Computed values

titanium nitride, P(N) center, sublattice concentration 1/16 by DFT (PBEsol) -> density of electronic states g(E) within roughly 0.4 eV on either side of the Fermi level 0.419 states/eV per atom
NbSSe, P(Se) center in a sheet, 25% P doping by SCAN -> density of electronic states g(E) within roughly 0.4 eV on either side of the Fermi level 0.610 states/eV per atom
rhombohedral InAlAsSb (R3m, rhombohedral), Ge(As) center, sublattice concentration 1/7 by DFT (PBEsol) -> density of electronic states g(E) within roughly 0.4 eV on either side of the Fermi level 0.132 states/eV per atom
Li2Mg3As2S (P4/mmm), Br substituting for S, 1 in 4 by DFT (PBE) -> density of electronic states g(E) within roughly 0.4 eV on either side of the Fermi level 0.156 states/eV per atom
TiGa3O6 (R3) by WC -> density of electronic states g(E) within roughly 0.4 eV on either side of the Fermi level 0.323 states/eV per atom, spin polarization near EF 88.34 %, maximum local spin moment 0.679 μB
cubic Ni7Ag (Fm-3m, cubic) by BLYP -> density of electronic states g(E) within roughly 0.4 eV on either side of the Fermi level 1.473 states/eV per atom, spin polarization near EF -62.33 %, maximum local spin moment 0.583 μB
Hf2TiCN2 (P3m1) by r2SCAN meta-GGA -> density of electronic states g(E) within roughly 0.4 eV on either side of the Fermi level 0.289 states/eV per atom
rhombohedral HgZnSeTe (R3m, rhombohedral), Au(Hg) center, 14.3% Au doping by DFT (PBEsol) -> density of electronic states g(E) within roughly 0.4 eV on either side of the Fermi level 0.136 states/eV per atom